First-principles data

Compound  Space group  Case  Theory  Remark  Result  experiment
monoclinic Cd4Mg2Se3STe2  C2  -  r2SCAN  without LO-TO splitting  maximum zone-center phonon frequency (no LO-TO splitting) 309 cm-1  -
orthorhombic MgCdSSe  Pmm2  +1.6% biaxial (010) strain at constant perpendicular cell length  BEEF-vdW  -  strain energy 4.047 meV/atom; avg. in-plane stress (+ = tension) 1.652 GPa  -
rhombohedral CdGaSbS  R3m  (11-20) plane strained biaxially by -1.6%  PET-MAD-S 1.6 (machine-learned potential)  -  strain energy 4.317 meV/atom; avg. in-plane stress (+ = tension) -1.639 GPa  -
trigonal Ni2Ga2Si  P-3m1  -  HSE06  -  lowest optical phonon frequency at Γ (imaginary shown as negative) 145.9 cm-1  -
MgAl2HfO6  R3  -  AM05  -  calculated band-gap energy 5.20 eV  -
tetragonal B2NP  P-4m2  -  r2SCAN  -  ΔEf -0.41 eV per atom  -
rhombohedral ZrTeH2  R-3m  -  r2SCAN+rVV10  -  ρ 6.140 g/cm³; mean distance to the closest neighbouring atom 2.293 Å; a 3.605 Å; unit-cell parameter c 31.84 Å; mean distance d_avg of the 7 nearest atoms from the Zr site 2.172 Å  -
monoclinic IrN2  P21/c  uniaxial strain ε = -1.5% along [100]  HSE06  -  a 4.729 Å; lattice parameter b 4.881 Å; unit-cell parameter c 4.846 Å; ρ 13.71 g/cm³; mean distance to the closest neighbouring atom 1.611 Å; minimum distance from N to its nearest neighbors 1.412 Å  -
cubic Ba2ZrPdO6  Fm-3m  -  PBEsol  doubtful  ⟨ε∞⟩ 6.943; long-wavelength refractive index n∞ averaged over polarisation directions 2.635  -
CoAl  P213  -  rSCAN  doubtful: the gap is so narrow that the bands may be crossed or inverted  calculated band-gap energy 0.04 eV  CoAl (Pm-3m): band gap 0 eV (metallic, no gap)
tetragonal Hf2Au3Zn  P4mm  -  PBEsol  -  lowest optical phonon frequency at Γ (imaginary shown as negative) 56.22 cm-1  -
tetragonal TiNb5W2Al4  I4mm  sheared by +2.4% between the [110] and [001] axes  r2SCAN  -  electronic density of states near the Fermi level (within about 0.4 eV) 0.677 states/eV per atom; strain energy 2.047 meV/atom; σ_shear 1.679 GPa  -
tetragonal CoNi5  P4/mmm  uniaxial strain ε = -1.6% along [110]  r2SCAN  -  total magnetic moment per atom 0.92 μB per atom  -
rhombohedral MnCo4Ga3  R-3m  (0001) plane strained biaxially by -1.2%  HISS  -  total magnetic moment per atom 1.41 μB per atom  -
tetragonal FePt2Ni  P4/mmm  uniaxial strain ε = -2.25% along [001]  r2SCAN+SOC  -  electronic density of states near the Fermi level (within about 0.2 eV) 0.611 states/eV per atom; maximum spin magnetic moment on a single atom 3.425 μ_B; maximum absolute local orbital moment 0.073 μ_B  -
monoclinic Zr2CrMn2Fe  C2/m  -  SOGGA  doubtful  electronic density of states near the Fermi level (within about 0.4 eV) 1.003 states/eV per atom; spin polarization ratio near the Fermi energy 3.85 %; maximum spin magnetic moment on a single atom 1.265 μ_B; mixing enthalpy with respect to R-3m Zr2CrMn3 and R-3m Zr2CrFe3 -4.833 meV/atom  -
tetragonal B2AsP  P-4m2  -  MS2  -  calculated minimum direct energy gap 1.674 eV  -
tetragonal BaGa2O4  I41/a  -  PBEsol  without LO-TO splitting  maximum zone-center phonon frequency (no LO-TO splitting) 640 cm-1  -
trigonal HfNb2V3N6  P312  -  LDA  -  V/N 9.7 A^3/atom  -
tetragonal LaSc2In3  P4/mmm  -  r2SCAN  -  ΔEf -0.57 eV per atom  -
monoclinic Rb2CsKAg4S4  C2/m  (100) plane strained biaxially by +1%  HSE06  -  calculated band-gap energy 1.35 eV  -
MgTiGa2  P4/mmm  -  LDA  -  ΔEf -0.34 eV per atom  -
monoclinic BiSeBr  P21/m  sheared by +1.12% between the [010] and [100] axes  r2SCAN+D3(BJ)  -  strain energy 0.087 meV/atom; σ_shear 0.077 GPa  -
orthorhombic Mo2InGaO8  Imm2  -  r2SCAN  -  ΔEf -1.96 eV per atom  -
trigonal AlBN2  P3m1  at p = 4 GPa  PBEsol0  -  calculated band-gap energy 6.19 eV  -
rhombohedral HInSe2  R3m  -  HSE06  -  V/N 24.8 A^3/atom  -
In2Al5As5Sb2  R3m  -  PBEsol  -  calculated band-gap energy 0.38 eV  -
KAlS2  R-3m  -  HSE06  without LO-TO splitting  maximum zone-center phonon frequency (no LO-TO splitting) 430 cm-1  -
trigonal Si3Ge2Sn  P3m1  -  HSE06  -  calculated minimum direct energy gap 0.289 eV  -
tetragonal Fr5CuO2Te  P4/mmm  (110) plane strained biaxially by -2%  HISS  without LO-TO splitting  maximum zone-center phonon frequency (no LO-TO splitting) 632 cm-1  -
tetragonal YZrGe  P4/nmm  -  r2SCAN  -  lowest optical phonon frequency at Γ (imaginary shown as negative) 102.7 cm-1  -
monoclinic WF3  C2/m  (001) plane strained biaxially by +0.8%  r2SCAN+rVV10  -  a 4.574 Å; lattice parameter b 7.918 Å; unit-cell parameter c 5.396 Å; ρ 8.537 g/cm³; mean distance to the closest neighbouring atom 2.057 Å; minimum distance from W to its nearest neighbors 2.056 Å  -